Calculated properties

crystal; symmetry; case; theory; remark; result
an O vacancy near the interface of HfO2 on GaN(0001); -; 1.9 Å into the amorphous HfO2 from interface 2, the N face, (000-1), of GaN against HfO2, at a site bonded to 2 Hf; HSE06 hybrid DFT; one site in one model; "net spin moment (charge state 0) 0.00 μB; shortest distance across the vacancy, Hf-Hf (charge state 0) 3.10 Å"
the aqueous cleavage of the Si-Si bond of SiF3-Si(SiH3)2GeH3 (a cluster model of SiGe) by water; -; 3 further explicit waters, in pure water, associative path; ωB97M-V/SMD//B3LYP-D4; this method missed its lab check; "Gibbs energy barrier at 25 °C (largest rise from the reactants or any minimum reached first) 72.4 kJ/mol; log10 of the Eyring rate per bond in s⁻¹ (25 °C, in pure water) 0.1"
gaseous Co(CO)2(NO)(SMe2); -; name: dicarbonyl(dimethyl sulfide)(nitrosyl)cobalt; G0W0@ωB97X-D3(BJ)//ωB97X-D3(BJ); "not checked against measurements; spin-contaminated"; "binding energy of occupied level 13 (counted from the highest, with levels of like energy grouped) 13.6 eV; binding energy of occupied level 14 (counted from the highest, with levels of like energy grouped) 14.1 eV; binding energy of occupied level 15 (counted from the highest, with levels of like energy grouped) 14.4 eV; binding energy of occupied level 16 (counted from the highest, with levels of like energy grouped) 14.6 eV; binding energy of occupied level 17 (counted from the highest, with levels of like energy grouped) 14.8 eV; binding energy of occupied level 18 (counted from the highest, with levels of like energy grouped) 14.9 eV"
reaction Ti(CH3CH(CH2)O)(CH3CH(CH3)O)* → Ti(CH3CH(CH3)O)* + CH3CH(CH2)O* on Si/Ti-terminated Ti5Si3(0001); -; -; rev-vdW-DF2; the program warned about an electronic state; "Ti-O distance in the transition state (breaking bond) 3.79 Å; magnitude of the transition state's imaginary frequency (rigid slab) 109 cm-1; net Bader charge on the adsorbate in the transition state -0.69 e; zero-point correction to the forward barrier -0.02 eV"
bare (001) face of tetragonal W2N adopting the β-Mo2N structure; -; ordered monolayer of the amine C8H19N (R-NH2 → RNH2*, R = octyl), grafting density 3.64 molecules/nm², 2 per simulation cell; r2SCAN+rVV10 on rev-vdW-DF2 geometries; "this kind of calculation missed its lab check; such changes were mostly too negative"; change in work function on coating -2.21 eV
Si_3≡Si• centre near the interface of SiO2 on Si0.75Ge0.25(001) strained to Si; -; 0.8 Å into the Si0.75Ge0.25 from interface 2, total charge 0, reaction: Si-F → bare Si + F in a nearby bond; r2SCAN + transition-state theory with a kT/h prefactor; "one path at one site in one model; the bonds that change differ from those named; a lower spin state wasn't relaxed; not checked against measurements"; "log10 of the forward rate per second (at 125 °C) -18.3; log10 of the forward rate per second (at 400 °C) -5.3"
unsupported (0001) nanosheet of 6 cation layers taken from the wurtzite polymorph of ZnO (P6_3mc); -; 2×2 cell (36 Å²), adsorbed ion pairs at 3 per cell, Cl⁻ on the positive face, H⁺ on the negative face; r2SCAN+rVV10; "not checked against measurements; includes the effect of the field from its faces' net charge"; "excess stress per face along the cell's 6.46 Å edge (positive if tensile) 1.98 N/m; excess stress per face perpendicular to the cell's 6.46 Å edge (positive if tensile) 1.97 N/m; magnitude of the shear excess stress per face along the cell's 6.46 Å edge 0.00 N/m"
hafnium(IV) oxide; Pca21; defect pair of O-site F and Hf-site Ti (F_O–Ti_Hf), charge +2, spin 1/2, on the O site with 3 Hf at a mean 2.10 Å, about C1 symmetry, nucleus: Ti with 6 O at 1.88 to 2.10 Å and 1 F at 2.47 Å, part of the defect, 2.1 Å from the atom with the most spin; r2SCAN on HSE06 geometries; the electron may be partly the host's own; net spin on the atom (in its Voronoi cell) -0.034 electrons